DFT results

According to DFT (PBEsol), CeZrS₄ in P4/nmm, #129 (2/2 superlattice) has a volume of 21.1 Å³ per atom.

According to DFT (PBEsol), Ta8CuAuGa2 in P422 (1 + 1 superlattice) has a density of states within about 0.4 eV of the Fermi level of 0.667 states/eV per atom.

According to PET-OMat-S (machine-learned potential), Ni2Sn3 in P-3m1 has an energy of formation of -0.06 eV per atom.

According to DFT (PBEsol), Mo6MgCd in Pm-3 (1 + 1 superlattice) has an elastic Debye temperature of 400.5 K.

According to MACE-MPA-0 (machine-learned potential), Sc₄Ag₂MgCu in Amm2, #38 (1/1 superlattice) has a bulk modulus of 64 GPa.

According to DFT (r2SCAN), Hf2Ga in I4/mcm (remark: doubtful: two programs disagree under PBEsol) has a density of 12.13 g/cm³.

At the DFT (r2SCAN) level, V₂Ru₂CoNiPt₂ in Pmmm, #47 (1/1 superlattice) shows an energy of formation of -0.30 eV per atom.

At the WC level, ScNi4Zn in F-43m shows a density of states within about 0.4 eV of the Fermi level of 0.779 states/eV per atom.